gaseous VCl3(NiPr2)⁺ (singlet, cation of: trichloro(diisopropylamido)vanadium) was studied in B2GP-PLYP-D3(BJ)//ωB97X-D3(BJ) (remark: the ion is at best metastable), where its singlet–triplet splitting ΔEST (triplet minus singlet, no ZPE) equals 1.56 eV.